According to r2SCAN on HSE06 geometries, a defect pair of N substituting for O and Si substituting for Y (NO–SiY) in cubic yttrium oxide (charge -1, spin 1/2, on the Y site with 6 O at a mean 2.28 Å, about C1 symmetry, nucleus: O with 4 Y at 2.21 to 2.30 Å, 4.17 Å from the atom with the most spin) (remark: this charge is never the stable one) has a spin density integrated over the atom's Voronoi cell of 0.058 electrons.
According to optB88-vdW//rev-vdW-DF2, HCHO* dissociating to HCO* + H* on Ir(111) at 2.5 Me-amd/nm² (1.61 nm² cell, Me-amd: N,N'-dimethylacetamidinate) (remark: not checked against measurements) has a reaction energy relative to isolated adsorbed species, without coadsorbate interactions of -0.54 eV.
According to RPBE on rescaled r2SCAN geometries, boron trapped by the nitrogen vacancy in tetragonal AlN2Ti [#141] (B next to 3 Ti and 3 Al, including the vacancy's formation, B taken from α-rhombohedral B, removed N referred to the pure element) (remark: not checked against measurements) has a solution energy without ZPE correction of 3.02 eV.
At the DD-r2SCAN level, C on O's site next to interstitial H in HfZrO4 [Pc] (on the O site with 2 Hf + 1 Zr neighbours at a mean 2.11 Å, net spin 1 μB at charge 0 and 0 μB at charge -1, in a metastable form at charge -1) (remark: one charge is never the lowest (negative U)) shows an acceptor level (0/-1) above E_v of 3.24 eV and an acceptor level (0/-1) below E_c of 3.09 eV.
At the ωB97M-V/SMD//B3LYP-D4 level, the aqueous cleavage of the Si-Ge bond of SiH2-Ge on an edge of a ten-atom cage cut from silicon and capped with H, as on a (100) face, with Si elsewhere (a cluster model of SiGe) by water (model with 3 extra explicit waters, reacting directly in pure water without forming an adduct) (remark: this method missed its lab check) shows an electronic energy of the pre-reaction complex with respect to the separated reactants of -23.8 kJ mol⁻¹, an electronic energy of the first transition state relative to the separated reactants (Si-O forms, Si-Ge breaks and 2 H transfers) of 57.8 kJ/mol, an electronic energy of the reaction intermediate (bond broken, new group bound to the centre) relative to the isolated reactants of 40.0 kJ mol⁻¹, an electronic energy change from the isolated reactants to transition state 2 (2 transfers of hydrogen) of 69.1 kJ mol⁻¹ and a product complex (PC) electronic energy relative to infinitely separated reactants of -53.3 kJ mol⁻¹.
According to PBEsol on HSE06 geometries, Cr on La's site in hexagonal La2O3 [P-3m1] (charge -1, spin 2, about C1 symmetry, nucleus: Cr with 4 O at 2.00 to 2.11 Å, part of the defect and with the most spin) (remark: not checked against measurements) has a C_Q(⁵³Cr) of -20.5 MHz.
At the r²SCAN level, a (V_O + 2H) defect near the interface of SiO2 on the polar surfaces of GaN (amorphous SiO2 on GaN(0001) (Ga face), interface no. 1, 2.5 Å from the interface into the SiO2) (remark: one site in one model; the defect moves or rebonds away from this site; this method missed its lab check) shows an O-H bond length, charge state +2 of 1.000 Å, a harmonic O-H stretch wavenumber, charge state +2 of 3137 1/cm, an anharmonic O-H stretch wavenumber, charge state +2 of 2814 1/cm, an O-D stretch frequency in the harmonic approximation, charge state +2 of 2283 1/cm and an anharmonic O-D stretch wavenumber at charge state +2 of 2115 1/cm.
At the r²SCAN level, Sn on Si's site next to a vacancy of Si in alpha-quartz SiO2 [P3221] (net spin 0 μB at charge -2 and 1 μB at charge -3) (remark: the same atoms are lower as another defect; a lower electronic state was found; it has rearranged away from the named sites; one charge is never the lowest (negative U); an unsure charge correction; one vibration describes it poorly; such barriers missed their lab check, and real ones can be far lower) shows a classical electron capture barrier at charge -2 from the configuration coordinate diagram of 1.56 eV.
At the LDA level, a bilayer of GaSe-type Ga2SeTe (Se-Ga-Ga-Te from the bottom) on GaSe-type Ga2SeTe (Te-Ga-Ga-Se from the bottom) in AbbA CbbC stacking (sites lettered from the bottom, anions in capitals) (remark: not checked against measurements) shows a relative stacking energy (reference: AbbA BaaB) of -14.94 meV per unit cell, a vdW gap d_vdW (atomic plane to atomic plane) of 2.884 Å, an in-plane rigid-layer mode frequency of 17.8 1/cm and a rigid-layer breathing mode frequency of 23.3 1/cm.
At the optB88-vdW//rev-vdW-DF2 level, N2H4 adsorbed on the Rh(211) surface precovered with 5.6 × 10^14 Cl atoms/cm² (cell cross-section 1.07 nm^2) (remark: the same calculation in rev-vdW-DF2 missed its lab check on clean surfaces) shows a binding energy to the surface (negative if bound) of -1.92 eV and a shift in adsorption energy vs. the clean surface (positive if weaker) of -0.17 eV.
At the r2SCAN with HSE06 band edges level, a substitutional Ag impurity at the Dy site in cubic Dy$_{2}$O$_{3}$ (at the 8a Wyckoff position with 6 O nearest neighbours, average distance 2.28 Å) (remark: less sure for a partly filled d or f shell; the host's gap may be too narrow) shows a double donor level (+2/+1) above E_v of 0.83 eV, a double donor level (+2/+1) below E_c of 4.62 eV, a donor level (+1/0) above E_v of 1.26 eV, a donor level (+1/0) below E_c of 4.19 eV, an acceptor level (0/-1) above E_v of 2.02 eV and an acceptor level (0/-1) below E_c of 3.43 eV.
According to a collision-limit estimate on r2SCAN-D4//PBE0-D3(BJ) with Lindemann falloff, the gas-phase reaction cyclo[C(CH2CH3)(SiCl3)CHCHCHCH] → cyclo[C(SiCl3)CHCHCHCH] + C2H5 (remark: not checked against measurements) has a log10 of the upper-bound first-order rate constant (s⁻¹) at 300 °C under 100 Pa of N2 of -2.5.